Calculated properties

Formula; Space group; Case; Theory; Remark; Result
Pb2BiLiO6; R3; -; GGA-PBE; -; computed Eg (direct) 1.243 eV
LaBiS3; P3m1; -; GGA-PBE; -; static dielectric constant κ 35.9
TiCaBaO4; I4mm; -; rigid-ion Morse (force field); -; "C44 26.30 GPa; Hill-averaged Poisson ratio 0.317; longitudinal acoustic velocity (polycrystalline average) 5.808 km/s; transverse sound velocity vt of the polycrystalline aggregate 3.005 km/s; Debye characteristic temperature from elastic data 415.9 K"
Ge2Bi2STe4; Cm; -; GGA-PBEsol; -; computed Eg (direct) 0.398 eV
cubic NaTaO3; Pm-3m; +4.5% shear strain between [110] and [001]; WC; -; average electron effective mass 0.42 m_e
MoSeTe; P6_3mc; -0.5% biaxial strain in the (0001) plane; PET-OMat-S+D3(BJ) (machine-learned potential); -; volume per atom 21.6 Å³ per atom
FeAl2O4; Fd-3m; +2% uniaxial strain along [110], other dimensions held; GGA-PBE; -; computed bandgap energy 0.00 eV
Li2TaSbO6; R3; -; PET-OMat-S (machine-learned potential); -; "VRH shear modulus G 106.8 GPa; E_Hill 255.8 GPa; C11 257.9 GPa; C12 45.01 GPa; C13 96.79 GPa; C33 286.1 GPa"
Ti3HfSi8; Amm2; -; PET-OMAD-S (machine-learned potential); -; heat of formation -0.66 eV per atom
Au2Ag3Zr3; Pmm2; -; r²SCAN+D3(BJ); doubtful: it includes the strain energy of another functional's geometry; heat of formation -0.15 eV per atom
SrCaNF; R3m; -; GGA-PBEsol; -; "volumetric mass density 3.969 g/cm³; mean distance to the closest neighbouring atom 2.496 angstrom; unit-cell edge length a 3.619 angstrom; c lattice constant 17.79 angstrom; average of the 3 shortest interatomic distances from the Ca site 2.413 angstrom"
TaNbP2; Imm2; +1.2% biaxial strain in the (010) plane; GGA-PBE; -; volume per atom 16.2 Å³ per atom
Al2AsSb; R3m; -1.6% biaxial strain in the (0001) plane; PET-OMat-S+D3(BJ) (machine-learned potential); -; volume per atom 25.3 Å³ per atom
Re4Y2SiGeC2; Amm2; -; GGA-PBEsol; -; D(E) averaged from about 0.2 eV below to about 0.2 eV above EF 0.469 states/eV per atom
Cs2S; Fm-3m; -; DFT-LDA; -; "softest optical mode frequency at q = 0 (negative if unstable) 66.32 cm-1; mean electronic dielectric constant ε∞ 3.882"
Mn2Lu2SrO7; C2/m; -; r²SCAN; -; largest local spin magnetic moment μ_spin 3.790 Bohr magnetons
Ru2LaLiO6; P4/mmm; -; SevenNet-l3i5 (machine-learned potential); -; K0 168 GPa
Ti2PbSrO6; Pmm2; -; GGA-PBEsol; -; volume per atom 12.1 Å³ per atom
GaN; -; +1% uniaxial strain along [11-20]; GGA-PBE; -; mean transverse normal strain -0.232 %
LiAlS2; R-3m; -; DFT-LDA; -; softest optical mode frequency at q = 0 (negative if unstable) 198.1 cm-1
ScIn5N6; P31m; -; GFN1-xTB (tight binding); -; volume per atom 14.6 Å³ per atom
SiSn; Cm; +1% biaxial strain in the (010) plane; GGA-PBEsol; -; "maximum first-shell bond length around silicon 2.713 angstrom; lattice strain Δd/d0 of the (010) planes -0.632 %"
WNbSi4; Amm2; -1.2% biaxial strain in the (010) plane; r²SCAN; doubtful; energy relative to the unstrained structure 4.722 meV atom⁻¹
Fe3NiP4; Pm; +1.5% uniaxial strain along [100]; GGA-PBE; -; D(E) averaged from about 0.2 eV below to about 0.2 eV above EF 0.401 states/eV per atom